tetragonal Sr4HfZrTi2O12 (I4/mmm) by PBE0 -> theoretical band gap 4.56 eV
Sb4S3Te3 (Cm), sheet, 2 layers by r2SCAN+D4 -> theoretical band gap 0.45 eV
monoclinic Ge2Sb2Te5 (Cm) by revPBE -> theoretical band gap 0.00 eV; vs observed: Ge2Sb2Te5 (hexagonal): optical gap = 0.5 eV (indirect, r = 2, approximate, Tauc plot)
berndtite (SnS2) (P-3m1), freestanding sheet, 3 ML by HSE -> theoretical band gap 2.28 eV; vs observed: SnS2 (P-3m1): band gap = 2.27 eV (monolayer)